Q: What does PBE+D3(BJ) give for TiS2 (titanium disulphide) (P-3m1, #164)?
A: The mean Fermi velocity is 3.344 10⁵ m/s.

Q: What does PBE give for InBi (indium monobismuthide) (P4/nmm, #129)?
A: The mean Fermi velocity is 6.464 10⁵ m/s.

Task: estimate the PBEsol result for Al3Cu (R-3m, #166) (remark: doubtful).
Answer: mean Fermi velocity 10.18 10⁵ m/s